| formula | symmetry | case | method | frequency below which heat is carried (50%) [cm-1] | frequency below which heat is carried (90%) [cm-1] |
|---|---|---|---|---|---|
| K4Na2SbAs | P-6m2 | T/K = 300 | r2SCAN+rVV10 | 36 | 94 |
| NiSb2F12 | P-1 | at 300 K | r2SCAN+U+rVV10 | 48 | 198 |
| La2ScCrS6 | P21/c | T/K = 300 | DFT (r2SCAN) | 47 | 182 |
| ordered Mg0.2Cd0.8Se | I-4 | T/K = 300 | r2SCAN+rVV10 | 22 | 47 |